Computed values

ZrOSe (space group P4/nmm), on the lattice of ZrOS
functional: SOGGA11-X
calculated smallest direct gap: 2.657 eV

Na4H2O2BrCl (space group Pm), -1% uniaxial strain along [010]
functional: CAM-B3LYP
calculated smallest direct gap: 7.682 eV
energy relative to the unstrained cell: 0.302 meV/atom
uniaxial stress, positive in tension: -0.636 GPa

Bi2In2S5O (space group P1), -2.25% biaxial strain in the (010) plane, other dimensions held
functional: DD-PBE0
calculated smallest direct gap: 2.392 eV

Sr2FeH6 (space group Fm-3m)
functional: B3LYP
calculated smallest direct gap: 4.083 eV

RbK2TlBr4 (space group P2/m)
functional: GLLB-SC
calculated smallest direct gap: 6.527 eV

ammonium bromide (NH4Br) (space group Imm2)
functional: hybrid DFT (HSE06)
remark: doubtful: the pseudopotential, basis or grid may have caused an error
calculated smallest direct gap: 7.243 eV

lithium hexafluorogermanate (Li2GeF6) (space group P-31m), with the lattice vectors of Li2PbF6
functional: hybrid DFT (HSE06)
calculated smallest direct gap: 8.334 eV

Cs2Cd3Zr2S8 (space group P-1)
functional: DD-PBE0
calculated smallest direct gap: 4.098 eV